DFT results

compound & space group & case & functional & result \\
\hline
VF3 & Pm-3m & neutral Cu interstitial, 32-atom cell & r2SCAN+D3(BJ) & average DOS within approximately ±0.4 eV of the Fermi level 0.582 states/eV per atom; near-E_F spin polarization 98.92 %; total magnetization of the cell 17 μB; largest single-site spin moment (m_max) 1.738 μB \\
Co5Pt2Ni & R3m & - & DFT-PBEsol & average DOS within approximately ±0.4 eV of the Fermi level 1.168 states/eV per atom; near-E_F spin polarization -59.78 %; largest single-site spin moment (m_max) 1.829 μB \\
CuAu3Ag2In4Sn2 & Fmm2 & - & r2SCAN+SOC & average DOS within approximately ±0.4 eV of the Fermi level 0.344 states/eV per atom \\
tetragonal LaZnAl & P4/nmm, no. 129 & - & HSEsol & average DOS within approximately ±0.4 eV of the Fermi level 0.633 states/eV per atom \\
trigonal Zr2CN & P3m1, no. 156 & neutral zirconium monovacancy (site 3 of 6), 36-atom supercell & DFT (LDA) & average DOS within approximately ±0.4 eV of the Fermi level 0.232 states/eV per atom \\
rhombohedral SrMg4AgZn2 & R-3m, no. 166 & - & MS-B86bl & average DOS within approximately ±0.4 eV of the Fermi level 0.408 states/eV per atom \\
trigonal Y3NiGa3Si2 & P31m, no. 157 & neutral yttrium monovacancy, 27-atom supercell & DFT-PBEsol & average DOS within approximately ±0.4 eV of the Fermi level 0.403 states/eV per atom \\
tetragonal BaSr4Ca4 & I4/mmm, no. 139 & neutral barium antisite on the strontium site, 27-atom supercell & hybrid DFT (HSE06) & average DOS within approximately ±0.4 eV of the Fermi level 0.987 states/eV per atom \\
hexagonal Nb2RuCo3 & P6_3/mmc, no. 194 & substitutional palladium impurity at the ruthenium site, 1 out of 6 & DFT (r2SCAN) & average DOS within approximately ±0.4 eV of the Fermi level 1.095 states/eV per atom; near-E_F spin polarization -9.41 %; total magnetization of the cell 29.37 μB; largest single-site spin moment (m_max) 1.785 μB \\
hexagonal Hf4C2SiGe & P-6m2, no. 187 & - & HLE17 & average DOS within approximately ±0.4 eV of the Fermi level 0.384 states/eV per atom \\
Pt3Pd3Zn & P63/m & neutral Pt vacancy, 28-atom cell & DFT (r2SCAN) & average DOS within approximately ±0.4 eV of the Fermi level 1.147 states/eV per atom \\
Ti3NbC2N2 & Pm & Ta substituting for Nb (next to 4 C and 2 N), 1 in 4 & r2SCAN+SOC & average DOS within approximately ±0.4 eV of the Fermi level 0.346 states/eV per atom \\
tetragonal CrCuAl2 & P4/mmm, no. 123 & neutral copper antisite on the aluminum site, 32-atom supercell & optB88-vdW & average DOS within approximately ±0.4 eV of the Fermi level 0.574 states/eV per atom; near-E_F spin polarization -3.37 %; total magnetization of the cell 12.71 μB; largest single-site spin moment (m_max) 1.684 μB \\
Co2PdAl3 & P4/mmm & neutral Pd vacancy, 24-atom cell & DFT (LDA) & average DOS within approximately ±0.4 eV of the Fermi level 0.449 states/eV per atom \\
hexagonal Mg7In & P-6m2, no. 187 & - & PBEsol+D3(BJ) & average DOS within approximately ±0.4 eV of the Fermi level 0.416 states/eV per atom \\
tetragonal TiNbRu2 & P4/mmm, no. 123 & - & DFT-PBEsol & average DOS within approximately ±0.4 eV of the Fermi level 0.780 states/eV per atom \\